Simulation summary

cubic Fe11Si5 (Pm-3m), Li incorporated on the Fe sublattice (Li_Fe) (next to 8 Fe), 1 in 22
functional: PBEsol+DMFT
maximum dynamically screened moment of a d shell in the paramagnetic state: 2.344 Bohr magnetons
largest instantaneous d-shell magnetic moment: 2.607 Bohr magnetons